First-principles data

## Ag5In (C2/m)
PET-OMat-S (machine-learned potential) results
volume: 19 Å³/atom

## Ag2AcLaSe4 (P2/m)
r2SCAN+SOC results
computed smallest direct gap: 2.353 eV

## AgCuIn2S4 (I-42m)
HSE results
remark: doubtful: it includes the strain energy of another functional's geometry
energy of formation: -0.6 eV/atom

## SrMgAsCl (R3m)
TASK results
mean electron mass: 0.45 m_e

## TlCdRhBr6 (P312), same cell size and shape as TlCdRhCl6
GGA-PBEsol results
computed smallest direct gap: 1.323 eV

## Ti2WNbC4 (P4mm)
DFT-LDA results
density of states within about 0.2 eV of the Fermi level: 0.353 states/eV per atom

## PtTeBr2 (P21/m)
DFT-LDA results
computed band gap: 0.9 eV

## Fr2HfF6 (P-3m1)
LDA+SOC results
computed band gap: 6.4 eV

## VReS3Se (P3m1)
vdW-DF2 results
volume: 20 Å³/atom

## Al2Se5 (I4/m)
r²SCAN results
volume: 25 Å³/atom

## CdIn5 (P4/mmm)
DFT-LDA results
density of states within about 0.2 eV of the Fermi level: 0.438 states/eV per atom

## Y4C2SbP (P-6m2), on the lattice of Sc4C2SbP
r2SCAN-L results
computed band gap: 0.0 eV

## MgZn5Se6 (P3m1)
GGA-PBEsol results
static permittivity: 10

## TaTiSi2 (Amm2)
HSE results
bulk modulus: 190 GPa

## Cs2MgI2Cl2 (I4/mmm)
HSE results
volume: 38 Å³/atom

## Sc3AlGeO8 (Cm)
GGA-PBEsol results
hole mass (harmonic mean over directions): 1.953 m_e
shear modulus (Hill average): 55.85 GPa
Young's modulus (Hill average): 147.7 GPa
Poisson's ratio (Hill average): 0.322
longitudinal speed of sound in a polycrystal: 7.191 km/s

## MgSiS3 (R-3)
r²SCAN results
volume: 18 Å³/atom

## InAl3Sb4 (P3m1), +3% isotropic strain within the (11-20) plane
PBE0 results
remark: without LO-TO splitting
top optical phonon: 312 cm-1

## ZrIrAgIn (F-43m)
SCAN results
density of states within about 0.2 eV of the Fermi level: 0.659 states/eV per atom
mean Fermi velocity: 4.073 10⁵ m/s

## AlIn3P3Sb (Pm), uniaxially strained by +2.4% along [100]
DFT-LDA results
energy relative to the unstrained cell: 2.780 meV/atom
uniaxial stress, positive in tension: 1.490 GPa

## Ga2Si4O11 (P-1)
MACE-MPA-0+D3(BJ) (machine-learned potential) results
lowest optical phonon at the zone centre (negative if imaginary): -155.0 cm⁻¹

## ZnFeSb (P4/nmm), on the lattice of CuFeSb
GGA-PBEsol results
net moment: 0.2 μB/atom

## LaLu3S4TeSe (P1)
GGA-PBEsol results
computed band gap: 1.7 eV

## ScSb2O4Cl (P4/mmm)
GGA-PBEsol results
mean electron mass: 0.25 m_e

## RbCsAuBi (Ama2)
r2SCAN+D3(BJ)-ATM results
remark: doubtful
static permittivity: 12

## Nb2Cr3Mo (R-3m), -1% isotropic strain within the (0001) plane
rev-vdW-DF2 results
density of states within about 0.2 eV of the Fermi level: 1.210 states/eV per atom

## LiZrRhSn (F-43m)
WC results
computed band gap: 1.3 eV

## NiB (Cmcm), +6.75% shear strain between [100] and [010]
rSCAN results
density of states within about 0.2 eV of the Fermi level: 0.279 states/eV per atom
mean Fermi velocity: 4.847 10⁵ m/s

## B2 FeV, -1% isotropic strain within the (001) plane
rSCAN results
remark: doubtful
density of states within about 0.2 eV of the Fermi level: 0.929 states/eV per atom
mean Fermi velocity: 3.641 10⁵ m/s
spin polarisation near the Fermi level: 22.69 %
largest spin moment on one atom: 2.319 μB
energy relative to the unstrained cell: 1.749 meV/atom
mean in-plane stress, positive in tension: -2.024 GPa
measured: unstrained FeV (Pm-3m): ordered moment 0.9 μB (for Fe, ordered alloy, sublattice average, slight atomic disorder, neutron diffraction)

## B2 MnZn (Pm-3m)
optB88-vdW+SOC results
density of states within about 0.2 eV of the Fermi level: 0.664 states/eV per atom
largest spin moment on one atom: 3.060 μB
largest orbital moment on one atom, in size: 0.013 μB
measured: Mn0.50Zn0.50 (alloy, β1, CsCl type, Pm-3m): ordered moment 3.4 μB (for Mn, canted, total Mn moment, neutron diffraction)

## MnSeF (P3m1), [11-20], [1-100] shear strain component = +2.25%
HSE results
net moment: 1.3 μB/atom

## BaCa2Y (P4/mmm)
HSE03 results
lowest optical phonon at the zone centre (negative if imaginary): 54.10 cm⁻¹